DFT results

When GaAs (F-43m) is measured, the ionisation energy is 5.56 eV. With HSE06@PBE, we obtain for the (11-20) surface plane of wurtzite GaAs (t_film = 12.0 Å) an ionization potential of 5.36 eV. With DFT (PBEsol), we obtain for the (11-20) surface plane of MgNiO2 (R-3m) (t_film = 6.0 Å) a net magnetic moment of 0.44 μB per atom. With LDA+U, we obtain for MgHfTiO5 (Amm2) a hole mass (harmonic mean over directions) of 2.761 m_e. With rev-vdW-DF2, we obtain for an ultrathin sheet of GeBiSbTe4 (P2_1/m) (1L) an ionization potential of 5.23 eV. Calculations on a neutral Al vacancy (site 2 of 6) in Ta2NbWAl12 (Pmmm) (32-atom cell, from the pure elements) with DFT (PBEsol) yield a formation energy of 1.62 eV. With DFT-LDA, we obtain for an ultrathin sheet of ordered GaSe0.5S0.5 an ionization potential of 6.21 eV. With HSEsol, we obtain for a (11-20) slab of ordered GaP0.5Sb0.5 (thickness ≈ 8 Å, Bi substituted for the outermost Sb) a calculated band gap of 1.51 eV. Calculations on phosphorus replacing carbon (P(C)) in MgC2 (I4/mmm) (on 1 of 16 sublattice sites) with mBJ yield a calculated widest gap near the Fermi level of 1.868 eV and a calculated gap between filled and empty levels of 0.000 eV. Calculations on Sc4Al3Cu (Im-3m) with DFT (PBEsol) yield a density of states within about 0.4 eV of the Fermi level of 0.688 states/eV per atom. With DFT (PBEsol), we obtain for Te substituting for Br in Cs2AgSbBr6 double perovskite (Fm-3m) (1 in 18) a mean distance from the doped site to its 2 nearest neighbours of 2.746 Å. With DFT (PBEsol), we obtain for Pb2CO3Br2 (P4/mbm) a formation energy of -1.31 eV per atom. With PET-OMat-S (machine-learned potential), we obtain for germanium replacing indium (Ge(In)) in InAlPAs (R3m) (on 1 of 7 sublattice sites) a substitution energy of 0.43 eV. With DFT-LDA, we obtain for ScInAl2O6 (R3) a density of 5.283 g/cm³, a mean distance to the nearest neighbour of 1.910 Å, a lattice constant a of 5.070 Å, a lattice constant c of 13.12 Å, a mean distance from In to its 6 nearest neighbours of 2.176 Å and a mean distance from Sc to its 6 nearest neighbours of 2.113 Å. With DFT-LDA, we obtain for SiC (Cm) a density of states within about 0.4 eV of the Fermi level of 0.129 states/eV per atom. Calculations on Co substituting for Li in LiNO3 (R-3c) (1 in 8) with DFT (PBEsol) yield a net spin moment of the cell of 2 μB and a largest spin moment on one atom of 1.966 μB. Calculations on the (001) surface of ZrPtSi (Pnma) (11.3 Å film) with DFT (PBEsol) yield a surface energy of 2.59 J/m². With LAK, we obtain for a sheet of PbCl2 an ionization potential of 7.64 eV. With DFT-LDA, we obtain for TiSiO4 (Pmc2_1) a calculated smallest direct gap of 3.563 eV. With MACE-MPA-0 (machine-learned potential), we obtain for Fe3Ni4 (R-3m) an elastic constant C44 of 67.68 GPa. With MACE-MPA-0 (machine-learned potential), we obtain for ordered InAs0.5P0.5 (P-4m2) a highest zone-centre vibration of the computed cell of 299.9 cm⁻¹ and an energy of mixing from InAs and InP in the F-43m structure of 0.136 meV/atom. With DFT-LDA, we obtain for alpha-Ga (remark: doubtful) a mean Fermi velocity of 7.206 10⁵ m/s. Calculations on an ultrathin sheet of ordered W0.5Mo0.5O3 (Pmc2_1) (1L) with rVV10 (remark: doubtful) yield an ionization potential of 8.82 eV. Calculations on the (110) surface plane of cubic Na3Bi (t_film = 8.1 Å) with DFT (PBE) (remark: doubtful: it includes the strain energy of another functional's geometry) yield a surface energy of 0.41 J/m². With WC, we obtain for the (111) surface of L12 AgPt3 (Pm-3m) (9.1 Å film) (remark: doubtful: it includes the strain energy of another functional's geometry) a surface energy of 1.48 J/m².